Calculated properties

A surface Ge atom (bonded to 3 Ge, and to Ge of the adsorbate; 0.4 Å below the adsorbate-free surface's top heavy atom) beside reacted GeCl4 (split into Cl2Ge (on Ge) and 2 × Cl (on Ge)) on pristine p(2×2)-reconstructed Ge(100) with buckled dimers (adsorption density 0.78 nm⁻²) was studied in HSE06 ΔSCF on r2SCAN+rVV10 geometries (remark: its lab check passed, but had no case like this; a 3p hole stands in for the 3d one; other products may be lower), where its core-level Ge 3d5/2 binding energy (from the vacuum level of the adsorbate-free surface, calibrated to one measured line) equals 33.79 eV and its core-level Ge 3d5/2 binding-energy shift (relative to the substrate's own line) equals -0.03 eV.